Simulation summary

* MnNa₂O₈P₂Sr (P3̄m1), on the lattice of Na2BaMnP2O8: PBEsol+DMFT largest screened d-shell local moment in the paramagnetic phase 4.864 μB, maximum instantaneous local moment of a d shell 4.877 μB
* LuMn2Sn2 (I4/mmm), -4.5% biaxial strain in the (100) plane, other dimensions held: PBEsol+DMFT (remark: not the ground state) largest screened d-shell local moment in the paramagnetic phase 2.661 μB, maximum instantaneous local moment of a d shell 3.049 μB
* Mn-Pd compound MnPd₄ (P1̄), -0.5% uniaxial strain along [010]: PBEsol+DMFT largest screened d-shell local moment in the paramagnetic phase 4.142 μB, maximum instantaneous local moment of a d shell 4.214 μB
* RuMnIr6 (P4/mmm): PBEsol+DMFT largest screened d-shell local moment in the paramagnetic phase 2.134 μB, maximum instantaneous local moment of a d shell 2.809 μB
* Ti3Se2Te4 (P-3m1): PBEsol+DMFT largest screened d-shell local moment in the paramagnetic phase 0.140 μB, maximum instantaneous local moment of a d shell 1.546 μB, quasiparticle mass renormalization 1.154
* Fe-Ni-In-Ga compound Fe₄Ni₂InGa (P4̄m2): PBEsol+DMFT largest screened d-shell local moment in the paramagnetic phase 2.465 μB, maximum instantaneous local moment of a d shell 2.697 μB
* Mg₂CrTaN₄ (magnesium chromium tantalum nitride) (P2/m), +0.75% uniaxial strain along [100]: PBEsol+DMFT largest screened d-shell local moment in the paramagnetic phase 2.844 μB, maximum instantaneous local moment of a d shell 3.069 μB
* Cr-Pt-Cu compound CrPt₆Cu (P4/mmm), P4/mmm order with 33% unlike pairs: PBEsol+DMFT largest screened d-shell local moment in the paramagnetic phase 3.063 μB, maximum instantaneous local moment of a d shell 3.423 μB
* Cr3Al2B2 (Cmmm), +2% biaxial strain in the (001) plane, other dimensions held: PBEsol+DMFT (remark: not the ground state) largest screened d-shell local moment in the paramagnetic phase 2.691 μB, maximum instantaneous local moment of a d shell 3.123 μB
* C₄MoSi₃ (Pmm2), Pm order: PBEsol+DMFT largest screened d-shell local moment in the paramagnetic phase 0.397 μB, maximum instantaneous local moment of a d shell 1.800 μB, quasiparticle mass renormalization 1.310
* AlB2-type MnB2 (P6/mmm): PBEsol+DMFT (remark: not the ground state) largest screened d-shell local moment in the paramagnetic phase 1.870 μB, maximum instantaneous local moment of a d shell 2.539 μB
* V-Co compound VCo (Pm3̄m), -1.5% uniaxial strain along [111]: PBEsol+DMFT largest screened d-shell local moment in the paramagnetic phase 0.736 μB, maximum instantaneous local moment of a d shell 1.958 μB, quasiparticle mass renormalization 2.046
* delafossite AlCuO₂ (R3̄m), -1% uniaxial strain along [0001]: PBEsol+DMFT largest screened d-shell local moment in the paramagnetic phase 0.007 μB, maximum instantaneous local moment of a d shell 0.369 μB
* C₁₈H₁₆Cl₂N₄Pd (P1̄): PBEsol+DMFT largest screened d-shell local moment in the paramagnetic phase 0.000 μB, maximum instantaneous local moment of a d shell 0.822 μB
* TiIrRhGa (I-4m2): PBEsol+DMFT largest screened d-shell local moment in the paramagnetic phase 0.020 μB, maximum instantaneous local moment of a d shell 1.510 μB, quasiparticle mass renormalization 1.085
* TiOsPb (Cmcm), on the lattice of TiFePb: PBEsol+DMFT largest screened d-shell local moment in the paramagnetic phase 0.159 μB, maximum instantaneous local moment of a d shell 1.575 μB, quasiparticle mass renormalization 1.131
* Ti₅Te₄ (titanium telluride) (I4/m): PBEsol+DMFT largest screened d-shell local moment in the paramagnetic phase 0.254 μB, maximum instantaneous local moment of a d shell 1.704 μB, quasiparticle mass renormalization 1.299
* Co-Pt-Al compound Co₄PtAl₃ (P4mm): PBEsol+DMFT largest screened d-shell local moment in the paramagnetic phase 1.195 μB, maximum instantaneous local moment of a d shell 1.724 μB, quasiparticle mass renormalization 3.235
* NbN (Fm-3m), at 1.5 GPa: PBEsol+DMFT largest screened d-shell local moment in the paramagnetic phase 0.027 μB, maximum instantaneous local moment of a d shell 1.591 μB, quasiparticle mass renormalization 1.106
* Co₄Al₃Si (cobalt aluminum silicide) (P4/mmm), at 5 GPa: PBEsol+DMFT largest screened d-shell local moment in the paramagnetic phase 0.239 μB, maximum instantaneous local moment of a d shell 1.315 μB, quasiparticle mass renormalization 1.471
* MnNi6Zn (P4/mmm): PBEsol+DMFT largest screened d-shell local moment in the paramagnetic phase 3.245 μB, maximum instantaneous local moment of a d shell 3.478 μB
* Ti-Ag-Au compound Ti₃Ag₃Au (Cmcm), Cmcm order with 44% unlike pairs: PBEsol+DMFT largest screened d-shell local moment in the paramagnetic phase 0.566 μB, maximum instantaneous local moment of a d shell 1.752 μB, quasiparticle mass renormalization 1.489
* NbIrSi (niobium iridium silicide) (F4̄3m): PBEsol+DMFT largest screened d-shell local moment in the paramagnetic phase 0.073 μB, maximum instantaneous local moment of a d shell 1.682 μB
* ScTi₅N₆ (scandium titanium nitride) (C2/m), at 4 GPa: PBEsol+DMFT largest screened d-shell local moment in the paramagnetic phase 0.099 μB, maximum instantaneous local moment of a d shell 1.424 μB, quasiparticle mass renormalization 1.171